First-principles data

cubic PtGaSi (space group F-43m, cubic) by HSE06 → density of states within about 0.2 eV of the Fermi level 0.310 states/eV per atom, mean Fermi velocity 10.12 10⁵ m/s
monoclinic Sr2YInAg2Se6 (space group Cm, monoclinic) by PBEsol → mean distance from the In site to its 6 nearest neighbours 2.777 Å